First-principles data

## the gas-phase dissociative ionization e⁻ + WCl4Br → WCl3Br + Cl⁺ + 2 e⁻
ωB97M-V//ωB97X-D3(BJ) results
remark: not checked against measurements
0 K thermochemical limit for the reaction: 15.61 eV

## the gas-phase dissociative ionization e⁻ + Fe(CO)4(SMe2) → Fe(CO)4 + Me2S⁺ + 2 e⁻
B2GP-PLYP-D3(BJ)//ωB97X-D3(BJ) results
remark: not checked against measurements; the double hybrid and the other functionals disagree; a ground state's spin is unsure; spin-contaminated
0 K thermochemical limit for the reaction: 11.35 eV